First-principles data

Task: estimate the r2SCAN+rVV10 result for ErNb4Se8 (P63/mmc, no. 194).
Answer: mean atomic volume 22 Å³/atom